DFT results

When an O vacancy with added NH near the interface of amorphous SiO2 on amorphous InGaZnO4 (model 2) (0.5 Å into the amorphous InGaZnO4 from interface 1) is calculated with DFT (r2SCAN) (remark: one site in one model; the glass itself may hold the carrier; the same calculation in HSE06 missed its lab check), the thermodynamic transition level ε(+1/0) relative to the valence band maximum of amorphous InGaZnO₄ is 0.28 eV.

When a complex of a Ga vacancy and added H near the a-Al₂O₃/a-InGaZnO₄ heterointerface (a-InGaZnO₄ side of interface 1, d = 2.2 Å) is calculated with hybrid DFT (HSE06) (remark: one site in one model; the glass itself may hold the carrier; the passivant doesn't stay bonded at the defect; includes a wider rearrangement of the stack; an unsure charge correction; its depth differs with its charge; this method missed its lab check), the thermodynamic transition level ε(0/-2) relative to the valence band maximum of amorphous InGaZnO₄ is 1.83 eV.